Formula	Space group	Case	Functional	Remark	Substitution energy [eV]
BaAgSb	P-6m2	Sn substituting for Sb (site 2 of 2), substitution level 1/12	HSE06	doubtful: it includes the strain energy of another functional's geometry	1.34
MnFe2Al	I4/mmm	Sn substituting for Al, substitution level 1/8	SevenNet-0 (machine-learned potential)	-	1.34
In2Au2Sn	P-3m1	Ga substituting for Au, 1 in 12	MS-B86bl	doubtful: it includes the strain energy of another functional's geometry	0.53
BiRhF6	R-3	Sb substituting for Bi, 1 in 4	PET-OMat-S (machine-learned potential)	-	0.55
LaCo2	P6/mmm	Lu substituting for La, 1 in 8	optPBE-vdW	doubtful: it includes the strain energy of another functional's geometry	-0.18
orthorhombic platinum silicide	Pnma	Nb substituting for Si, substitution level 1/16	AM05	doubtful: it includes the strain energy of another functional's geometry	1.90
MoRh3Al2	P4/mmm	Cu substituting for Rh (13-fold site), 1 in 12	r2SCAN	-	1.52
GaBNP	-	In substituting for Ga in a sheet, substitution level 1/8	PET-OMat-S+D3(BJ) (machine-learned potential)	-	0.96
La2BiTe	R-3m	P substituting for Te, substitution level 1/7	BLYP	doubtful: it includes the strain energy of another functional's geometry	0.00
Pu2O2S	P-3m1	N substituting for S, 1 in 6	BEEF-vdW	doubtful: it includes the strain energy of another functional's geometry	2.59
YTaN2	R-3m	Lu substituting for Y, 1 in 7	rev-vdW-DF2	doubtful: it includes the strain energy of another functional's geometry	-0.09
Y4AsSe3	I4/mmm	Bi substituting for Y (next to 2 As and 4 Se), substitution level 1/16	TM	doubtful: it includes the strain energy of another functional's geometry	4.23